{"formula": "Cu2Ni3(10-11) surface", "sg": "R-3m", "case": "8.5 Å thick layer", "xc": "PBEsol", "surface energy [J m⁻²]": 2.4}
{"formula": "SnGe6Si", "sg": "P3m1", "case": "substitutional bismuth impurity at the germanium site (Bi_Ge) (site 8 of 12), substituted fraction x = 1/36", "xc": "GFN1-xTB (tight binding)", "computed E_LUMO − E_HOMO [eV]": 0.000}
{"formula": "YMg3Ca2", "sg": "P4/mmm", "xc": "PBEsol", "mean density of states in a window of roughly ±0.4 eV centred on EF [states/eV per atom]": 0.938}
{"formula": "MgBi2O6", "sg": "P42/mnm", "case": "(001) surface, 9.8 Å film", "xc": "LDA", "remark": "doubtful: it includes the strain energy of another functional's geometry", "surface energy [J m⁻²]": 2.0}
{"formula": "Pd2Ca5(001) surface", "sg": "C2/c", "case": "11.3 Å thick layer", "xc": "r²SCAN", "surface energy [J m⁻²]": 0.7}
{"formula": "AuZr(101) surface", "sg": "P4/nmm", "case": "12.2 Å thick layer", "xc": "MS-PBEl", "workfunction [eV]": 4.4}
{"formula": "Al2GaN3(010) surface", "sg": "Cc", "case": "9.4 Å thick layer", "xc": "HSE06", "⟨dNN⟩ [Å]": 1.851, "film thickness (nucleus to nucleus) [Å]": 7.755, "minimum atomic pair distance r_min [Å]": 1.779}
{"formula": "monoclinic BaLiPO4", "case": "substitutional nitrogen impurity at the oxygen site (N_O) (site 2 of 4), substituted fraction x = 1/24", "xc": "mBEEF", "net magnetic moment of the simulation cell (spin only) [μB]": 1, "largest atomic spin magnetic moment [μB]": 0.559}
{"formula": "SnHgCu2SSe3", "sg": "Cm", "case": "substitutional bismuth impurity at the selenium site (Bi_Se) (site 1 of 2), substituted fraction x = 1/12", "xc": "PBEsol", "ΔE_sub [eV]": 1.2}
{"formula": "Fe2RbTe3", "sg": "Cmcm", "case": "neutral iron-site vacancy (V_Fe), 24-atom supercell", "xc": "PBEsol", "mean outward displacement of first-shell atoms from the defect site [Å]": -0.037, "maximum host-atom displacement [Å]": 0.166}
{"formula": "NaFrH2(100) surface", "sg": "P4/nmm", "case": "13.5 Å thick layer", "xc": "MS-PBEl", "VBM depth below vacuum [eV]": 3.7}
{"formula": "Mg4Sn3", "sg": "Immm", "case": "neutral Sn-on-Mg antisite (next to 7 Mg and 5 Sn), 35-atom cell, Mg-rich", "xc": "PBEsol", "ΔEf [eV]": 0.6}
{"formula": "RhZn7", "sg": "Fm-3m", "case": "neutral Rh-on-Zn antisite (next to 12 Zn), 32-atom cell, Rh-rich", "xc": "PBEsol", "ΔEf [eV]": -1.3}
{"formula": "Ni3Pt2Co2", "sg": "R3m", "case": "substitutional silver impurity at the nickel site (Ag_Ni) (site 2 of 3), 16.7% Ag doping", "xc": "TM", "mean density of states in a window of roughly ±0.4 eV centred on EF [states/eV per atom]": 1.093, "degree of spin polarisation around EF [%]": -65.60, "net magnetic moment of the simulation cell (spin only) [μB]": 11.94, "largest atomic spin magnetic moment [μB]": 1.910}
{"formula": "GaNiFe2 inverse Heusler alloy", "case": "neutral gallium on the nickel site (Ga_Ni), 32 atoms per supercell, pure elements as reference", "xc": "PBEsol", "ΔEf [eV]": 0.7}
{"formula": "Zn2SeTe", "sg": "Cm", "case": "substitutional bismuth impurity at the tellurium site (Bi_Te) (site 2 of 3), substituted fraction x = 1/9", "xc": "PET-OMAD-S (machine-learned potential)", "ΔE_sub [eV]": 1.9}
{"formula": "Sc2V3O8", "sg": "C2/m", "xc": "r²SCAN", "mean density of states in a window of roughly ±0.4 eV centred on EF [states/eV per atom]": 0.236, "degree of spin polarisation around EF [%]": 99.48, "largest atomic spin magnetic moment [μB]": 1.481}
{"formula": "Zn2InPN4", "sg": "Pmn21", "case": "Hg substituting for Zn, 1 in 8", "xc": "PBEsol", "computed largest spacing between adjacent energy levels near the Fermi level [eV]": 1.108, "computed E_LUMO − E_HOMO [eV]": 1.108}
{"formula": "Y2TiNbGe2", "sg": "P-4m2", "case": "neutral Y vacancy, 24-atom cell, from the pure elements", "xc": "MS2", "remark": "doubtful: it includes the strain energy of another functional's geometry", "ΔEf [eV]": 3.7}
{"formula": "RhSbSe4", "case": "As substituting for Se (next to 1 Rh and 2 Sb) in a sheet, 1 in 24", "xc": "WC", "workfunction [eV]": 5.6}
{"formula": "InCu2Zr", "case": "thin (110)-oriented layer, approximately 9 Å thick, with Ag on the outermost Cu sites", "xc": "PBEsol", "remark": "doubtful", "mean density of states in a window of roughly ±0.2 eV centred on EF [states/eV per atom]": 0.526}
{"formula": "Nb2VC2", "case": "(001) film, about 11 Å thick (on the ordered crystal's own axes), with W for the outermost V", "xc": "r²SCAN", "mean density of states in a window of roughly ±0.2 eV centred on EF [states/eV per atom]": 0.600}
{"formula": "Mo6W", "sg": "I4/mmm", "xc": "r²SCAN", "lattice parameter a [Å]": 3.152, "unit-cell edge length c [Å]": 22.08}
{"formula": "Y2Mg4Ca3", "case": "thin (0001)-oriented layer, approximately 10 Å thick, indexed in the unit cell of the ordered structure", "xc": "PBEsol+SOC", "mean density of states in a window of roughly ±0.2 eV centred on EF [states/eV per atom]": 1.023}
{"formula": "SbGaO3", "sg": "Cm", "xc": "DD-RSH-CAM", "computed band gap [eV]": 4.6}
{"formula": "Y6C2N", "sg": "C2/m", "xc": "r²SCAN", "lattice parameter a [Å]": 15.87, "cell length b [Å]": 3.586, "unit-cell edge length c [Å]": 7.316}
{"formula": "Sn2Cu2La3(100) surface", "sg": "Immm", "case": "6.6 Å thick layer", "xc": "LDA", "net magnetic moment μ [μB/atom]": 0.0}
{"formula": "Zn2HgTe3", "sg": "Cm", "xc": "AM05", "computed largest spacing between adjacent energy levels near the Fermi level [eV]": 0.408, "computed E_LUMO − E_HOMO [eV]": 0.408}
{"formula": "anatase-type ZrO2(110) surface", "case": "7.1 Å thick layer", "xc": "PBEsol", "E_vac − E_CBM [eV]": 2.7, "lab value": "ZrO2 (phase not stated): electron affinity 2.07 eV"}
{"formula": "TaHf4Se5Te5", "sg": "P3m1", "case": "neutral fluorine in an interstitial position (F_i), 45-atom supercell", "xc": "r2SCAN+D3(BJ)", "maximum host-atom displacement [Å]": 0.515}
{"formula": "InAuHf(110) surface", "sg": "I4/mmm", "case": "9.5 Å thick layer", "xc": "HSE06", "remark": "doubtful: it includes the strain energy of another functional's geometry", "surface energy [J m⁻²]": 1.2}
{"formula": "AgAuTiMg(110) surface", "sg": "F-43m", "case": "11.4 Å thick layer", "xc": "PBEsol", "mean density of states in a window of roughly ±0.2 eV centred on EF [states/eV per atom]": 0.700}